beta-Ga2O3 (C2/m), Ge on Ga's site next to interstitial H, charge 0, at a 4-fold site of Ga, C1 symmetry, local vibrational mode: the 2nd highest of 3, mainly a stretch of Ga-H by PBEsol at r²SCAN's lattice → harmonic vibrational wavenumber 1281 cm^-1
SiF₄ precursor or reactant on a fluorinated monoclinic ZrO₂(1̄11) surface with 18.0 fluorine atoms per nm², intact molecule, surface coverage 0.75 nm^-2 by r²SCAN+rVV10 (remark: the surface is metastable, as it has a lower form) → surface preparation energy (distortion to the adsorption geometry) 0.09 eV, distortion energy of the adsorbate, E_dist,ads 0.03 eV, interaction energy of the deformed adsorbate and surface -0.59 eV, adsorption energy contribution from nonlocal vdW correlation -0.25 eV, ΔZPE of adsorption 0.02 eV, highest adsorbate harmonic frequency 1051 cm^-1
S substituting for Ni at the Σ3 (111)[11̄0] symmetric tilt grain boundary in NiAl with the CsCl structure, Γ = 1/0.57 atoms/nm² by RPBE (remark: not checked against measurements) → ΔE_seg for the lowest-energy segregation site, bulk NiAl substitutional reference (negative = attractive) -1.31 eV
dissociation of adsorbed MoOBr₄ into adsorbed MoBr₄ and O on Mo/N-terminated β-Mo₂N(001) by r²SCAN+rVV10//rev-vdW-DF2 (remark: the same calculation in rev-vdW-DF2 missed its lab check; the path may rise further; a much lower path may exist; only an estimate, as no saddle converged; further bonds break past the saddle) → activation energy from the adsorbed reactant 1.54 eV, energy of the activated complex relative to the reactant in the gas phase -5.63 eV
Pt2Ga3 (P-3m1), r2SCAN structure by PBEsol + Boltzmann transport with a constant mean free path (remark: not checked against measurements) → transverse orbital magnetoresistance ratio averaged over three axes for field times mean free path of 100 T nm 1.5 %, transverse orbital magnetoresistance ratio averaged over three axes for field times mean free path of 1000 T nm 34 %, orbital Δρ/ρ (B ∥ I, three-axis average, Bℓ = 100 T nm) 0.81 %, orbital Δρ/ρ (B ∥ I, three-axis average, Bℓ = 1000 T nm) 16 %
NH adsorbed on β-Si3N4(0001) with 6.0 NH2 and 6.0 NH per nm², intact molecule, surface coverage 0.67 nm^-2 by r²SCAN+rVV10 (remark: not checked against measurements; at best metastable, as a reacted form is lower in r2SCAN+rVV10) → E_ads (negative for stable adsorption) -1.22 eV
WTe₂ (tungsten(IV) telluride) (Pmn2₁), r2SCAN-relaxed structure, a < b < c by r²SCAN + Boltzmann transport with a constant mean free path (remark: this method missed its lab check; without dispersion, so weakly bound layers or chains may lie too far apart; its Fermi surface is small, so slight doping could change this greatly; the bands' parts of the mean Hall coefficient nearly cancel, so unequal scattering could change even its sign; so anisotropic that a polycrystal's value can lie far from the mean) → Hall carrier concentration n_H at 295 K (from the magnitude of the mean R_H) 0.126 ×10²² cm⁻³, μ_H(295 K) per nm of mean free path 2.25 cm2/V·s
amorphous ternary oxide containing gallium and zinc in a mole ratio of 1 to 5, O atom (bonded to 4 Zn; 3.25 Å from the defect) at interstitial H (charge -1; as a hydroxyl; nearest metals Zn at 2.4 Å, Zn at 2.4 Å, Zn at 2.6 Å, Zn at 2.6 Å and Zn at 3.3 Å) by r2SCAN meta-GGA (remark: such values missed their lab check; a learned potential made the glass; it may ionize in a larger cell; metals trap two of the electrons, and in HSE06 such forms are almost never as stable as charge +1; includes a lasting rearrangement of the glass; the sign means little, as η is near 1) → electric quadrupole coupling constant C_Q of the O-17 nucleus -2.56 MHz, asymmetry η_Q of the quadrupole coupling tensor 0.91